According to rVV10, C6H6INO (P21) (at 0.5 GPa) (remark: doubtful) has a me* of 3.95 m₀.
According to HSE06, Rb2TeAt6 (#87) has a me* of 0.35 m₀.
According to SCAN, CaTiIrGa (#216) has a me* of 0.96 m₀.
At the r2SCAN level, C4H8N10O8 (#2) (+3% biaxial strain in the (001) plane) (remark: doubtful) shows a me* of 6.36 m₀.
At the r²SCAN+D3(BJ) level, SiCl4 (#217) shows a me* of 0.78 m₀.
According to r2SCAN, B6AlPSb6 (#44) has a me* of 0.33 m₀.
According to r2SCAN, K2TeI6 (I4/m) has a me* of 0.57 m₀.
At the PBEsol level, Hf2TiSiO8 (#35) (-1% biaxial strain in the (001) plane) (remark: doubtful) shows a me* of 1.45 m₀.
According to N12, orthorhombic tridymite (SiO2) (C2221) (+5.4% shear strain between [001] and [100]) has a me* of 0.62 m₀. Measurements on SiO2 (amorphous) find an electron mass of 0.5 m_e (film, tunnelling effective mass, thermally grown thin oxide, Fowler-Nordheim tunnelling).
According to LMBJ, SnZrO3 (#38) (+1% biaxial strain in the (010) plane) has a me* of 0.43 m₀.
At the PBEsol level, Nb2SbO7F (Cmmm) (-1.5% biaxial strain in the (001) plane) shows a me* of 0.35 m₀.
At the r²SCAN+D3(BJ) level, ordered Al0.5Ga0.5Te (#8) (+3% biaxial strain in the (001) plane, other dimensions held) (remark: doubtful) shows a me* of 0.30 m₀.